* CeGeO [#139]: HSE06 computed band-gap energy 0.00 eV
* GdPoAt [#59]: r2SCAN+rVV10 d$_{NN}$(Gd–At) 3.15 Å, d$_{NN}$(Gd–Po) 3.15 Å
* LiCa$_2$NSe [#123]: HSE06 computed band-gap energy 1.85 eV
* V$_3$B$_3$C [#63]: r²SCAN smallest boron–boron separation d$_{min}$ 1.71 Å, d$_{NN}$(V–C) 1.94 Å, d$_{NN}$(V–B) 2.18 Å